Calculated properties

Compound & Case & Functional & Remark & Result \\
\hline
the reaction CH2CHCHO* + O* → CHCHCHO* + OH* on Cu(111) & - & harmonic transition-state theory on r²SCAN+rVV10//rev-vdW-DF2 & the same calculation in rev-vdW-DF2 missed its lab check on barriers & common logarithm of the rate constant of the forward reaction in s⁻¹ per site, at 200 °C and unit coverages 2.9; common logarithm of the rate constant of the forward reaction in s⁻¹ per site, at 300 °C and unit coverages 4.7; common logarithm of the rate constant of the forward reaction in s⁻¹ per site, at 400 °C and unit coverages 6.0; log₁₀(k_−1/s⁻¹), reverse step, per site with θ = 1 for each reacting adsorbate, T = 300 °C 4.1 \\
clean Ru(0001) & (cyclopentadienyl)tris(dimethylamido)hafnium adsorbed on a full inhibitor layer of butanoic acid (bound by nPrCOOH → C4H7O2* + ½ H2; 6.3 per nm²), less one molecule per cell,, A = 1.57 nm² per cell & r²SCAN+rVV10 & - & min. d(H···H) between adsorbate and inhibitor 2.20 angstrom; precursor Hf height relative to the top of the undisturbed layer (highest heavy atom) 3.2 angstrom; q$_{Bader}$ of the adsorbed molecule 0.01 e \\
SiH2SiH2 adsorbed on Si/Ti-terminated C54-TiSi2(131) (axes a < b < c) & - & r²SCAN+rVV10//rev-vdW-DF2 & the same calculation in rev-vdW-DF2 missed its lab check; some starts fell apart, so it may be short-lived & E$_{form}$ using SiH$_{4}$ gas and H$_{2}$ gas as references -1.70 eV \\
thiophene adsorbed on bare θ-TaN(0001), ending in Ta & adsorbed without dissociation, 1.12/nm² & vdW-DF2 & the surface is metastable, as it has a lower form; at best metastable, as a reacted form is lower in r2SCAN+rVV10 & d$_{min}$(C_ads-Ta_surf) 2.18 angstrom \\
amorphous indium gallium zinc oxide with an atomic ratio of In:Ga:Zn = 2:3:1 & O atom (bonded to 2 In, 1 Ga and 1 Zn at 1.86 to 2.25 Å), melt-quench model no. 2, without defects & r²SCAN with semicore states & such values missed their lab check; a learned potential made the glass & oxygen-17 quadrupolar coupling C_Q 3.18 MHz \\
one Ti atom on suspended single-layer 1T-HfS$_{2}$ with a closest-spaced pair of V_S, one per face & where the atom settles on the sheet & r²SCAN+rVV10 & this method missed its lab check & distance from the sheet's mid-plane 2.33 angstrom \\
SiH3Cl adsorbed on Mo/Si-terminated tetragonal MoSi2(110) & - & detailed balance with unit sticking on r²SCAN+rVV10//rev-vdW-DF2 & the same calculation in rev-vdW-DF2 missed its lab check on binding energies & log10 k$_{des}$ (s⁻¹) at 200 °C -0.6; log10 k$_{des}$ (s⁻¹) at 300 °C 2.4; log10 k$_{des}$ (s⁻¹) at 400 °C 4.4 \\
hydroxylated monoclinic HfO2(-111), with 2.3 terminal OH and 2.3 bridging OH per nm² & Hf atom (bonded to 4 O, and to 2 O of the surface) of intact adsorbed Hf(OMe)4, coverage 0.76 per nm² & r²SCAN ΔSCF on r²SCAN+rVV10 geometries & its lab check passed, but had no case like this; a bond of the surface opens; less sure for a transition metal in a compound & Hf 4f7/2 chemical shift referenced to the substrate's own Hf 4f7/2 line 0.11 eV; Hf 4f7/2 core-level shift excluding final-state screening, relative to the same line of the substrate -0.25 eV; final-state relaxation term in BE(Hf 4f7/2) − BE(substrate Hf 4f7/2) 0.36 eV \\
corundum (alumina) & antimony incorporated on the aluminum sublattice, charge state +2, free-carrier scattering neglected, defect concentration 1 × 10²⁰ cm⁻³, T = 300 K, RTA & HSE06 (partly with r²SCAN force constants) + T-matrix and Boltzmann transport & the same calculation in r2SCAN missed its lab check on dopants that give free carriers; the defect's scattering is probably a little low & upper cutoff frequency for 50% of the cumulative phonon thermal conductivity 3.9 THz; MFP at the 50% point of the phonon thermal conductivity accumulation function 44 nm \\
rutile TiO2 & (111) film at +0.5% biaxial strain, space group C2/c, the ideal rutile cell's axes a ≤ b & r²SCAN+rVV10 & not checked against measurements; its symmetry isn't settled & lattice parameter a 4.600 angstrom; b 4.600 angstrom; lattice constant c 2.950 angstrom; V$_{f}$.u. 31.21 Å3; maximum lattice angle deviation from 90° 0.3 ° \\
CH$_{3}$C adsorbed on Al/Co-terminated CoAl(110) & in-plane cell area 0.91 nm² & rev-vdW-DF2 & a forced packing, past saturation & work function at an adsorbate density of 9.9 nm⁻² 3.31 eV; Δq$_{Bader}$ per adsorbate (mean, negative for electron gain) at 9.9 nm⁻² -0.92 e \\
Si (silicon) & substitutional iron atom, charge state -1, 1 unpaired electron, free-carrier scattering neglected, defect concentration 1 × 10²⁰ cm⁻³ & PBEsol (partly with r²SCAN force constants) + T-matrix and Boltzmann transport & the same calculation in r2SCAN missed its lab check on dopants that give free carriers; leaves out scattering by the defect's spin or reorientation; rough, as its electronic state depends on the k-points & average rate of phonon scattering by defects at 1 THz 11 ns⁻¹; average rate of phonon scattering by defects at 1.5 THz 640 ns⁻¹; average rate of phonon scattering by defects at 2 THz 150 ns⁻¹; average rate of phonon scattering by defects at 3 THz 120 ns⁻¹; average rate of phonon scattering by defects at 4 THz 110 ns⁻¹; average rate of phonon scattering by defects at 6 THz 97 ns⁻¹ \\
tin substituting for indium together with added hydrogen near the amorphous HfO$_{2}$/amorphous In$_{2}$O$_{3}$ interface & 6.6 Å into the a-In$_{2}$O$_{3}$ from interface 1 & HSE06 & one site in one model; not checked against measurements & E$_{B}$, positive when bound, relative to interstitial H 4.9 Å deep in amorphous In$_{2}$O$_{3}$, E$_{F}$ = E$_{VBM}$ of amorphous In$_{2}$O$_{3}$ 0.11 eV; E$_{bind}$ (> 0 if bound) relative to interstitial H 4.9 Å into amorphous In$_{2}$O$_{3}$, E$_{F}$ at mid-gap (a-In$_{2}$O$_{3}$) 0.11 eV; energy to release H to an interstitial site 4.9 Å into amorphous In$_{2}$O$_{3}$, Fermi level at the CBM of amorphous In$_{2}$O$_{3}$ 0.11 eV \\
amorphous InGaZnO$_{4}$ quenched at 3 K/ps & Ga atom (bonded to 4 O; 3.89 Å from the defect) at an O vacancy (charge 0; the missing O was bonded to 3 In; nearest metals In at 1.9 Å, In at 2.0 Å, In at 2.1 Å, Zn at 2.9 Å and Ga at 3.4 Å) & LAK on r²SCAN geometries & such values missed their lab check; a learned potential made the glass & ⁷¹Ga C_Q 22.2 MHz \\
amorphous In-Ga-Zn oxide (In:Ga:Zn = 3:2:1) & In atom (bonded to 5 O; 3.19 Å from the defect) at interstitial H (charge -1; as H on metal; nearest metals In at 1.9 Å, In at 1.9 Å, Zn at 2.7 Å, In at 3.2 Å and In at 3.3 Å) & r2SCAN & not checked against measurements; a learned potential made the glass; usually not the lowest form at this charge; without the cell's charged background, about 0.2 eV higher per unit of positive charge; with the core hole its sign may differ & In 1s binding energy shift in the initial-state approximation, relative to the In mean in the pristine film -0.21 eV; In 1s binding energy shift in the initial-state approximation, relative to the same atom without the defect -0.09 eV \\
sigma-5 (210)[001] symmetric tilt grain boundary in fcc Ir with Si impurity & A = 0.83 nm² per solute & PBEsol & only its sign in r2SCAN was checked against measurements; the fracture surfaces are metastable & Rice-Wang change in work of separation per solute atom, solute at its most stable site on either fracture surface (negative if embrittling) -1.08 eV \\
the reaction HCN* → CN* + H* on Al-terminated Al3Ta(110) & - & harmonic transition-state theory on optB88-vdW//rev-vdW-DF2 & the same calculation in rev-vdW-DF2 missed its lab check on barriers & log10 k$_{f}$(200 °C) in s⁻¹ 2.6; log10 k$_{f}$(300 °C) in s⁻¹ 4.5; log10 k$_{f}$(400 °C) in s⁻¹ 5.9; log₁₀(k_−1/s⁻¹), reverse step, per site with θ = 1 for each reacting adsorbate, T = 300 °C 7.2; log₁₀ of the surface reaction probability per collision from the gas phase at 300 °C -1.4 \\
antipolar orthorhombic (Pbca) ZrO2 with Ge on 6.25% of the cation sites & clamped to the polar phase's (001) plane at -1% biaxial strain, in its own lowest orientation, one quasi-random Zr30Ge2O64 cell & r²SCAN+rVV10 & not checked against measurements & energy referenced to the polar Pca21 film 6.7 meV per formula unit \\
amorphous SiO$_{2}$ network averaging 1/6 OH group per Si atom (model stoichiometry Si$_{36}$O$_{75}$H$_{6}$) & reaction Si-O + HCl → Si-Cl + H-O of one molecule with one Si-O bond, single typical site: bond length 1.59 Å, Si under attack with 4 O neighbors, departing O with 2 Si neighbors and a bond angle of 172° & rev-vdW-DF2 on r²SCAN+rVV10 geometries & barely checked against measurements; the glass is a bond-switching model; probably about 0.2 eV too low, to judge by coupled cluster on molecules; the attacked bond doesn't fully break & ΔE‡ (relative to the separated gas molecule and glass) 1.51 eV; activation barrier ΔE‡ referenced to the molecule's most stable precursor state at the bond 1.35 eV \\
rutile tantalum dioxide & at the r2SCAN equilibrium geometry & r²SCAN + spin-orbit coupling + Boltzmann transport with a constant relaxation time & the same calculation in r2SCAN missed its lab check on Hall coefficients for a constant mean free path; the lattice has imaginary phonons at 295 K in one or more functionals; so anisotropic that a polycrystal's value can lie far from the mean & ordinary R$_{H}$ (B ∥ a, B → 0, 295 K) -1.72 ×10⁻¹⁰ m³/C; ordinary part of the weak-field Hall coefficient at 295 K for H//c (R$_{H}$ < 0 if electron-like) -3.59 ×10⁻¹⁰ m³/C; orientationally averaged weak-field ordinary Hall coefficient at 295 K -2.34 ×10⁻¹⁰ m³/C \\
aqueous species Ru(CH$_{3}$S)(H$_{2}$O)$_{5}$²⁺ & octahedral, doublet, ligand bound by 1 thiol S; ligand, in any protonation state: methanethiolate & ωB97M-V/SMD//B3LYP-D4 with 12 explicit outer waters & - & summed IAO partial charge of the outer waters 0.64 e \\
amorphous In-Ga-Zn oxide (In:Ga:Zn = 1:4:1) & 12 Zn atoms, defect-free, quenched sample 1 & LAK on r²SCAN geometries & such values missed their lab check; a learned potential made the glass & all-site mean magnitude of C_Q (eQV_zz/h) for ⁶⁷Zn 23.4 MHz; mean absolute ⁶⁷Zn C_Q of the 9 ZnO4 sites 26.1 MHz; mean absolute ⁶⁷Zn C_Q of the 3 ZnO5 sites 15.3 MHz \\
regular Si-O bond near the interface of SiO2 on Si(001) & 0.7 Å into the amorphous SiO2 from interface 1, total charge 0, reaction: among the atoms of Si-O + H2O, a step that breaks O-H and forms Si-O and O-H & HSE06 & one path at one site in one model; the reactants have a lower arrangement; not checked against measurements & initial-state energy relative to the isolated neutral site and gas-phase H$_{2}$O 0.44 eV \\
unmodified Cu$_{2}$O (111) surface & ordered monolayer of the amine C18H39N (R-NH2 → RNH2*, R = octadecyl), 1-molecule cell, 3.23 molecules/nm² & rev-vdW-DF2 & this kind of calculation missed its lab check; a non-stoichiometric surface may be more stable; includes a rearrangement of the surface & monolayer thickness (top atom of the uncoated surface to top atom of the molecules, excluding H) 15.0 angstrom \\